First-principles data

Q: What does LAK give for CaBe2P2 in P-3m1?
A: The density is 2.47 g/cm³ and the energy above competing phases is -115 meV/atom.